a 2-atom Mg cluster on α-cristobalite SiO2(101) with 2.4 OSiMe3 and 2.4 OH per nm², lowest form found, unreacted with the surface by rev-vdW-DF2 (remark: the same calculation in r2SCAN+rVV10 missed its lab check; an atom lies within the surface; includes the cost of raising sunken adatoms to the surface) → binding energy per atom relative to isolated adatoms (positive = bound) 0.03 eV, E_(N−1) + E_1 − E_N (adsorbed clusters and isolated adatom) 0.05 eV